DFT results

* diamond cubic Si [Fd-3m, No. 227], substitutional Fe impurity, charge -1, spin 5/2, about Td symmetry, nucleus: Si with 3 Si at 2.34 Å and 1 Fe at 2.39 Å, 2.39 Å from the atom with the most spin, mean of 4 alike: DD-PBE0 on HSE06 geometries (remark: the isotropic part lacks core polarization) isotropic hyperfine interaction with the ²⁹Si nucleus -6.96 MHz, ²⁹Si anisotropic hyperfine parameter b (with A∥ = a + 2b) -3.05 MHz